Simulation summary

* amorphous SiO2 with 4.1 OH per nm², etch step (*O)2SiF2 + HF(g) → (*O)SiF3 + *OH (HF breaking the Si-O back bond, with a neighbouring group of the surface as the proton's relay; once the site has reacted with 1 HF), at a site where one Si atom starts bonded to F at 1.57, F at 1.57, O at 1.61, O at 1.61 Å, 1.45 nm² cell: RPBE//r2SCAN+rVV10 (remark: r2SCAN+rVV10 missed its lab check on barriers; a higher saddle may lie on the way; one patch of a glass that a learned potential made; one site of one small amorphous model; the surface is metastable, as it has a lower form) activation barrier (from the adsorbed state) 1.97 eV, transition-state energy (relative to the separated reactants) 1.57 eV, reverse barrier 1.96 eV
* adsorbate-free Si(001)-(2 × 1), reaction GeH3SiH3(g) → GeH2SiH3* + H* (dissociative adsorption) at the two atoms of one dimer (bare Si and bare Si), 2.36 nm² cell: rev-vdW-DF2//r2SCAN+rVV10 (remark: r2SCAN+rVV10 missed its lab check on barriers) activation barrier (from the adsorbed state) 0.31 eV, transition-state energy (relative to the separated reactants) -0.41 eV, reverse barrier 2.08 eV, overall barrier (largest rise from any state to a later one) 0.31 eV